DFT results

- beta-dimagnesium silicide: HSE calculated band gap 0.6 eV [lab value: band gap 0.77 eV (cubic)]
- MnZrO3 (manganese zirconium oxide) (P63cm, No. 185): r²SCAN+U shear modulus 60 GPa, Young's modulus 161 GPa